Simulation summary

Calculations on a Zn atom (bonded to 4 O; 2.72 Å from the defect) at interstitial H (charge -1; as H on metal; nearest metals Ga at 1.7 Å, Ga at 1.8 Å, Ga at 2.6 Å, Zn at 2.7 Å and In at 3.1 Å) in amorphous phase of In-Ga-Zn-O with 1:4:1 cation stoichiometry with LAK on r2SCAN geometries (remark: such values missed their lab check; a learned potential made the glass; usually not the lowest form at this charge; the sign means little, as η is near 1) yield a C_Q(⁶⁷Zn) of 25.3 MHz.
Calculations on a Zn atom (bonded to 4 O at 1.88 to 2.11 Å) in amorphous ternary oxide containing indium and zinc in a mole ratio of 1 to 2 (undefected host, quenched structure no. 3) with r2SCAN with semicore states (remark: such values missed their lab check; a learned potential made the glass) yield a C_Q(⁶⁷Zn) of -27.1 MHz.